Computed values

Calculations on an unsupported 8-cation-layer ZrO2 (001) slab cleaved from the monoclinic P21/c phase (in-plane lattice relaxed, with areas as cut, bare) with r²SCAN+rVV10 (remark: not checked against measurements) yield an E_surf (mean of both faces) of 1.7 J/m^2, a ΔE vs. bulk monoclinic (P21/c) of 350.9 meV per cation and a magnitude of the vacuum potential step across the slab of 0.00 eV.
With PBEsol on r²SCAN+rVV10 geometries, we obtain for a free-standing (112) slab of tetragonal (P42/nmc) Hf0.5Zr0.5O2 with 8 cation layers (indexed on a 3.6 × 3.6 × 5.2 Å cell, Hf and Zr in alternate planes, with 3 × (O added as a peroxide) on each face per 37 Å² cell) (remark: not checked against measurements; it may have no barrier to the lower form; only metastable) an E_surf (mean of both faces, relative to the crystal and free O2 at 0 K) of 1.9 J/m^2, an energy measured from the monoclinic (P21/c) bulk and a reservoir of free O2 at 0 K of 645.2 meV per cation and a magnitude of the vacuum potential step across the slab of 0.22 eV.